First-principles data

When a substitutional Br impurity at the Se site (Br_Se) (next to 1 Cd and 3 Hg) in Cd2Hg3ZnSe6 (space group P3m1) (site fraction 1/24) is calculated with HSE06 hybrid DFT, the calculated largest spacing between adjacent energy levels near the Fermi level is 0.399 eV and the calculated electronic gap between occupied and empty levels is 0.000 eV.
When a substitutional C impurity at the P site (C_P) (site 2 of 2) in Al3NPAs (space group P1) (site fraction 1/8) is calculated with DFT (PBEsol) (remark: doubtful: it includes the strain energy of another functional's geometry), the ΔE_sub is 1.32 eV.
We ran r2SCAN meta-GGA on a substitutional Mg impurity at the Cu site (Mg_Cu) in Cs4Cu2SbBi (space group Amm2) (site fraction 1/8) and found that its length of lattice vector a is 6.887 Å, its cell length b is 11.88 Å, its c lattice constant is 8.194 Å, its mean distance between the dopant and its 2 nearest neighbours is 2.755 Å and its relative change in volume per atom is 0.735 %.
We ran r2SCAN meta-GGA on neutral Al on the Mn site (Al_Mn) (next to 8 Al and 6 Mn) in Mn3FeAl4 (space group P4/mmm) (pure-element reservoirs, 32-atom supercell) (remark: doubtful: it includes the strain energy of another functional's geometry) and found that its defect formation enthalpy ΔHf is 0.89 eV.
When a Mn5ZnGa2(100) slab (space group I4/mmm) (film 3.8 angstroms in thickness) is calculated with DFT (PBEsol) (remark: doubtful), the net magnetization is 1.22 μB/atom.
We ran SevenNet-0 (machine-learned potential) on Sr2Ni2SnGe3 (space group Cm) and found that its E_f is -0.54 eV per atom.
We ran DFT (PBEsol) on Ca2RuH6 (space group Fm-3m) and found that its E_f is -0.67 eV per atom.
We ran DFT-LDA on the (100) surface of SrIr2Si2 (space group I4/mmm) (8.2 Å film) (remark: doubtful) and found that its work function is 4.22 eV.
We ran HSE06 hybrid DFT on a SnSi4C2Ge3(100) slab (space group Imm2) (film 5.2 angstroms in thickness) and found that its average DOS within approximately ±0.2 eV of the Fermi level is 0.228 states/eV per atom.
We ran rev-vdW-DF2 on Sr2Rh3Sn (space group R-3m) and found that its average DOS within approximately ±0.4 eV of the Fermi level is 0.736 states/eV per atom.
When neutral Se on the Te site (Se_Te) (site 2 of 5) in Be2Zn4SeTe5 (space group Cm) (pure-element reservoirs, 36-atom supercell) is calculated with HSE06 hybrid DFT (remark: doubtful: it includes the strain energy of another functional's geometry), the defect formation enthalpy ΔHf is -0.63 eV.
We ran r²SCAN+SOC on a substitutional Sb impurity at the Sn site (Sb_Sn) in Ta3Sn (space group Pm-3n) (site fraction 1/16) and found that its average DOS within approximately ±0.4 eV of the Fermi level is 0.909 states/eV per atom.
We ran HSE06 hybrid DFT on Ge substituting for Si in stannite Cu2HgSiTe4 (space group I-42m) (1 in 5) and found that its ΔE_sub is 0.06 eV.
When an ordered ScAs0.5Sb0.5(11-20) slab (space group R-3m) (film 7.9 angstroms in thickness) is calculated with HSE06 hybrid DFT (remark: doubtful: it includes the strain energy of another functional's geometry), the surface energy γ is 1.21 J m⁻².
When Fe6GaAl (space group P4/mmm) is calculated with PBEsol+DMFT, the highest long-lived on-site d-electron moment in the paramagnetic (PM) phase is 1.752 μ_B and the highest instantaneous on-site magnetic moment of the d electrons is 2.306 μ_B.
When the (010) surface of Cs2Li3I5 (space group C2/m) (9.3 Å film) is calculated with HSE06 hybrid DFT, the mean nearest-neighbour distance is 2.947 Å, the slab thickness between the outermost nuclei is 8.421 Å and the minimum interatomic distance is 2.631 Å.